Simulation summary

Calculations on isolated Ta_ad on Pt(111) (biaxial tension, ε = 3%) with DFT-PBEsol (remark: the same calculation in r2SCAN+rVV10 missed its lab check on metal adatoms) yield an E_ads (vs. isolated atom, negative = bound) of -9.290 eV.
Calculations on a single C adatom on W(211) with DFT-PBEsol (remark: not checked against measurements) yield an E_ads (vs. isolated atom, negative = bound) of -8.156 eV.